First-principles data

one-shot HSE06 on r²SCAN+rVV10 orbitals and geometries gives a slab model of the tetragonal Hf0.5Zr0.5O2 (001) surface (P42/nmc, free-standing, 8 cation layers) (Miller indices referred to a 3.6 × 3.6 × 5.2 Å cell, alternating Hf and Zr planes, 2 H2O adsorbed per 26 Å² cell on each surface) (remark: not checked against measurements) an energy of the crystal that it was cut from relative to the bulk monoclinic (P21/c) phase of 125.5 meV per cation.